Calculated properties

Crystal, System, Functional, Remark, "R(Br-H) in the transition-state geometry, new bond [Å]", Transition-state interatomic distance of the Ge–H bond broken in the reaction [Å], Transition-state interatomic distance of the Ge–Br bond broken in the reaction [Å], Lower limit of the transition-state imaginary frequency [cm-1]
Si(001)-(2×1) with SB steps lacking rebonded edge atoms and H passivation away from the reaction site, "reaction Br* + H* → HBr(g) (recombinative desorption) at two neighbouring atoms of a step's edge (Ge-Br and Ge-H), 4.73 nm² cell", r²SCAN+rVV10, the saddle may be that of another motion, 1.52, 2.09, 5.85, 12